Calculated properties

1. monoclinic (P21/c) ZrO2 with Al on 6.25% of the cation sites and Cl on 3.12% of the anion sites, stress-free, one quasi-random Zr30Al2O62Cl2 cell: HSE06 on r²SCAN+rVV10 geometries (remark: not checked against measurements) calculated VBM–CBM gap (counting any defect levels) 5.36 eV
2. gaseous IrCl2(NH2), name: amidodichloroiridium: binary-encounter-Bethe (BEB) theory on G0W0 levels//ωB97X-D3(BJ) (remark: not checked against measurements) electron-impact total ionization cross section (TICS) at 70 eV 16.8 Å², electron-impact total ionization cross section (TICS) at 100 eV 16.2 Å², electron-impact total ionization cross section (TICS) at 200 eV 12.7 Å², electron-impact total ionization cross section (TICS) at 500 eV 7.41 Å², electron-impact total ionization cross section (TICS) at 1000 eV 4.48 Å²
3. reaction Mo(CH2CHCH2)Cp(CO)2* → MoCp(CO)2* + CH2CHCH2* on Mo(321) precovered with 6.6 CO per nm², 1.67 nm² of surface per periodic cell: r²SCAN+rVV10//rev-vdW-DF2 (remark: the same calculation in rev-vdW-DF2 missed its lab check on clean surfaces' barriers; an adsorbate's ring lies on the surface, and has nearly left its metal; the barrier may be far too high, as the path may not begin at the reactant's lowest pose; the saddle is mainly another motion than the bond's breaking) Ea from the adsorbed reactant 0.48 eV
4. bare a-HfO2, Br atom (bonded to Hf of the surface) of reacted HBr (split into Br (on Hf) and H (on O)), at a coverage of 0.84/nm²: r²SCAN ΔSCF on r²SCAN+rVV10 geometries (remark: its lab check passed, but had no case like this; one small patch, and a learned potential made the glass; other products may be lower) BE(Br 3d5/2) relative to E_vac of the surface prior to adsorption (single-line experimental calibration) 73.87 eV
5. perovskite SrZrO3 with 1 Y substituting for Zr and 1 H interstitial per 8 formula units, lowest-energy configuration found, zero stress, space group P1, pseudocubic axes with a ≤ b ≤ c: DFT-LDA (remark: the same calculation in PBEsol on the r2SCAN+rVV10 structure missed its lab check) optical dielectric constant ε_opt (E ∥ a) 4.56, clamped-ion permittivity along the b axis 4.47, ε∞ along c 4.58
6. bare Cu2O(111), I atom (in H2ISi; bonded to Si, and to Cu of the surface) of reacted SiH2I2 (split into H2ISi (on Cu and O) and I (on Cu)), coverage 0.81 per nm²: PBEsol ΔSCF on r²SCAN+rVV10 geometries (remark: not checked against measurements; another termination may be more stable; the surface is metastable, as it has a lower form; includes a rearrangement of the slab; other products may be lower) I 3d5/2 core-level shift (CLS) from the line of I bound to Si in gas-phase SiH2I2 -0.89 eV
7. atomic oxygen adsorbed on the Ir(211) surface with 1.6 preadsorbed acetylacetonate ligands per nm², 1.82 nm² cell, acac: acetylacetonate: optB88-vdW//rev-vdW-DF2 (remark: the same calculation in rev-vdW-DF2 missed its lab check on clean surfaces; the layer has a lower arrangement that the search missed; the search may have missed a lower arrangement of the layer; the clean surface's cell may differ in width) change in adsorbate binding energy from the clean surface (positive = weakened, negative = strengthened) 0.05 eV
8. reaction cyclo[CH2CH2CH2CHCH2CH2CHCH]* → cod* + H* on Al/Cu-terminated θ-CuAl2(101), cod: 1,5-cyclooctadiene: harmonic transition-state theory on rev-vdW-DF2 (remark: this method missed its lab check on barriers; the barrier may be too low, as DFT didn't follow the whole path) log10(k1/s⁻¹), forward step, T = 200 °C 0.2, log10(k1/s⁻¹), forward step, T = 300 °C 2.5, log10(k1/s⁻¹), forward step, T = 400 °C 4.1, log10 of the site-normalized backward rate constant in s⁻¹ at unit coverages, 300 °C 5.8